monoclinic HfO2 in P21/c, Si atom occupying a Hf lattice site next to a N atom occupying an O lattice site, q = +3, 3-coordinate O site, point group C1
functional: HSE06 at r2SCAN's lattice
mean separation of the defect's nitrogen atom from 2 neighbouring oxygen atoms: 1.414 Å
mean separation of the defect's silicon atom from 3 neighbouring oxygen atoms: 1.738 Å